AFQMC on cohesion (against r²SCAN) predicts that antiperovskite Sr3SbN (Pm-3m) has a ΔE<sub>coh</sub> (AFQMC − DFT) of -0.09 eV/atom.
AFQMC on cohesion (against r²SCAN+rVV10) predicts that CsK2Au3Sb2 (R-3m) has a ΔE<sub>coh</sub> (AFQMC − DFT) of -0.16 eV/atom.
AFQMC on cohesion (against r²SCAN) predicts that stannite CuZn<sub>2</sub>InS<sub>4</sub> has a ΔE<sub>coh</sub> (AFQMC − DFT) of 0.04 eV/atom.
AFQMC on cohesion (against r²SCAN+rVV10) gives Cl6 Cs2 Si1 (Fm-3m) a ΔE<sub>coh</sub> (AFQMC − DFT) of 0.00 eV/atom.
AFQMC on cohesion (against r²SCAN) predicts that alpha-strontium carbodiimide has a ΔE<sub>coh</sub> (AFQMC − DFT) of -0.09 eV/atom.
AFQMC on cohesion (against r²SCAN+rVV10) predicts that vacancy-ordered double perovskite Rb2TeCl6 (Fm-3m) has a ΔE<sub>coh</sub> (AFQMC − DFT) of -0.10 eV/atom.
AFQMC on cohesion (against r²SCAN) predicts that BaZn2O3 (Immm) has a ΔE<sub>coh</sub> (AFQMC − DFT) of -0.04 eV/atom.
AFQMC on cohesion (against r²SCAN) predicts that K3AlF6 (Fm-3m) has a ΔE<sub>coh</sub> (AFQMC − DFT) of 0.02 eV/atom.
AFQMC on cohesion (against r²SCAN+rVV10) gives CsSc(SeO4)2 (P-3) a ΔE<sub>coh</sub> (AFQMC − DFT) of -0.11 eV/atom.
AFQMC on cohesion (against r²SCAN) predicts that CdIn2SiAs4 (I-42m) has a ΔE<sub>coh</sub> (AFQMC − DFT) of 0.07 eV/atom.
AFQMC on cohesion (against r²SCAN) predicts that Ba3 F2 In2 O5 (I4/mmm) has a ΔE<sub>coh</sub> (AFQMC − DFT) of -0.07 eV/atom.
AFQMC on cohesion (against r²SCAN+rVV10) gives CsCu2P (I41/amd) a ΔE<sub>coh</sub> (AFQMC − DFT) of -0.27 eV/atom.